Computed values

With r2SCAN+rVV10, we obtain for pseudobrookite-type Sc₂TiO₅ a net magnetic moment μ of 0.0 Bohr magnetons per atom.
Calculations on Ba₁₆O₁₅Te (space group Im3̄m) with r2SCAN0 yield a net magnetic moment μ of 0.0 Bohr magnetons per atom.
With r2SCAN, we obtain for Li4Cu3Mn5O16 (space group Cm) (remark: the magnetic order is undecided) a net magnetic moment μ of 0.1 Bohr magnetons per atom.
Calculations on MgV₄O₈ (space group Imm2) with r2SCAN+U yield a net magnetic moment μ of 0.0 Bohr magnetons per atom.
With HSE06, we obtain for NaCa2GeO4F (space group P1) a net magnetic moment μ of 0.0 Bohr magnetons per atom.
Calculations on LiVSi₂O₆ pyroxene with r2SCAN+U yield a net magnetic moment μ of 0.0 Bohr magnetons per atom.
With HSE06+D3, we obtain for Er₂SnI₂ (space group R3̄m) (remark: 4f moments left out) a net magnetic moment μ of 0.0 Bohr magnetons per atom.
Calculations on SrRh₄As₃ (space group Pnma) with r2SCAN yield a net magnetic moment μ of 0.0 Bohr magnetons per atom.
With r2SCAN, we obtain for CePtZn (space group Pnma) (remark: the magnetic order is undecided) a net magnetic moment μ of 0.3 Bohr magnetons per atom.
Calculations on ordered Mg₀.₂₅Cd₀.₅Zn₀.₂₅Se (space group I4̄) with HSE06 yield a net magnetic moment μ of 0.0 Bohr magnetons per atom.
Calculations on Rh₄AlGe₃ (space group R3) with r2SCAN yield a net magnetic moment μ of 0.0 Bohr magnetons per atom.
With r2SCAN, we obtain for B1 LaSb a net magnetic moment μ of 0.0 Bohr magnetons per atom.
With r2SCAN, we obtain for α-Pb₃V₂O₈ a net magnetic moment μ of 0.0 Bohr magnetons per atom.
With r2SCAN+rVV10, we obtain for InAl₂N₃ (space group P6₃mc) a net magnetic moment μ of 0.0 Bohr magnetons per atom.
With r2SCAN, we obtain for LiPuBi (space group Pnma) a net magnetic moment μ of 2.0 Bohr magnetons per atom.
Calculations on Sr₁₅Cu₈MgIr₈O₄₈ (space group P1) with PBEsol yield a net magnetic moment μ of 0.0 Bohr magnetons per atom.
With r2SCAN+U, we obtain for TiF₃ (space group C2/c) a net magnetic moment μ of 0.2 Bohr magnetons per atom.
Calculations on SrGa₂Ge₂O₈ (space group C2/c) with r2SCAN yield a net magnetic moment μ of 0.0 Bohr magnetons per atom.
With r2SCAN+rVV10, we obtain for YbIn₂ (space group P6₃/mmc) a net magnetic moment μ of 0.0 Bohr magnetons per atom.
Calculations on Th₂Ga (space group I4/mcm) with r2SCAN+rVV10 yield a net magnetic moment μ of 0.0 Bohr magnetons per atom.
With HSE06, we obtain for orthorhombic BiTaO₄ a net magnetic moment μ of 0.0 Bohr magnetons per atom.
With r2SCAN, we obtain for Zr₂RhAu₃ (space group P4mm) a net magnetic moment μ of 0.0 Bohr magnetons per atom.
Calculations on CaNi (space group R3̄m) with r2SCAN+rVV10 (remark: the magnetic order is undecided) yield a net magnetic moment μ of 0.1 Bohr magnetons per atom.
With r2SCAN, we obtain for Cu2InAlTeS3 (space group P1) a net magnetic moment μ of 0.0 Bohr magnetons per atom.